N₄NdPm₂Sm in P2/m was studied in DFT (r2SCAN) (remark: 4f levels left out), where its computed bandgap energy equals 0.1 eV.
Within r2SCAN+rVV10, NaNp₃Rb₂S₈ in Pc is found to have an atomic volume of 31 Å³ per atom.
As₂CuLa₂O₂Rh in P4̄m2 was studied in DFT (r2SCAN), where its atomic volume equals 18 Å³ per atom.
PtZr₂ in Pnma was studied in DFT (r2SCAN), where its L* equals 76, its a* coordinate in CIELAB color space equals 1, its CIE b* equals 3 and its CIELAB chroma C* equals 3.
Within DFT (r2SCAN), BaGaInMg₂ in I4mm is found to have a bulk elastic modulus of 39 GPa.
Hf2MoPd in Fm-3m was studied in DFT (r2SCAN), where its elastic tensor component C11 equals 288 GPa, its elastic tensor component C12 equals 112 GPa and its elastic tensor component C44 equals 70.6 GPa.
BaCeCuSe₂Te in Cmcm was studied in r2SCAN+rVV10, where its magnetic moment equals 0.0 μB/atom.
Au₆Ba₁₄Rh₃ in Cm was studied in DFT (r2SCAN), where its DOS at EF with SOC equals 0.63 per eV per atom.
CoLa₄Te₂ in I4/mmm was studied in r2SCAN+rVV10, where its DOS at EF with SOC equals 0.71 per eV per atom.
Within DFT (r2SCAN), Ba₂O₆YZr in Fm3̄m is found to have an O 2p electron count per atom (filled states) of 5.0 and a centre of gravity of the occupied O 2p states with respect to the Fermi energy of -1.39 eV.
Cu₃Te₃Y in R3̄ was studied in DFT (r2SCAN), where its shear modulus μ equals 15.3 GPa, its modulus of elasticity equals 41.9 GPa, its Poisson's ratio equals 0.37, its ρ equals 6.58 g/cm^3, its incompressibility K equals 51.7 GPa and its universal anisotropy index A^U equals 5.8. Measurements on Cu3Te3Y (trigonal, P-3) find a density of 6.4 g/cm³ (directly measured, not X-ray).
C₁₀H₁₁BrN₃O₃Re in P1̄ was studied in r2SCAN+rVV10, where its mean Bader basin volume V_Bader of Re equals 13.8 Å3, its mean Bader basin volume V_Bader of C equals 10.0 Å3, its mean Bader basin volume V_Bader of O equals 19.3 Å3, its mean Bader basin volume V_Bader of N equals 13.6 Å3, its mean Bader basin volume V_Bader of H equals 6.2 Å3 and its mean Bader basin volume V_Bader of Br equals 38.3 Å3.
Within DFT (r2SCAN), Ni₂Pt₆W in C2/m is found to have a magnetic moment of 0.0 μB/atom.
spinel MnCr2S4 in Fd-3m was studied in DFT (r2SCAN), where its mean Mn spin magnetic moment including the spin polarization it induces equals 5 μB and its mean Cr spin magnetic moment including the spin polarization it induces equals 3 μB.
Within DFT (r2SCAN), Ca₂Pd₃PtSb₄ in P4̄m2 is found to have a calcium 3d density of states at the Fermi energy per eV per calcium atom of 0.28, a palladium 4d density of states at the Fermi energy per eV per palladium atom of 0.24, a platinum 5d density of states at the Fermi energy per eV per platinum atom of 0.40, an antimony 5s density of states at the Fermi energy per eV per antimony atom of 0.054 and an antimony 5p density of states at the Fermi energy per eV per antimony atom of 0.44.
Ba₄MgSr₄ in I4/m was studied in DFT (r2SCAN), where its Ba 5p electron count per atom (filled states) equals 6.0 and its centre of gravity of the occupied Ba 5p states with respect to the Fermi energy equals -14.65 eV.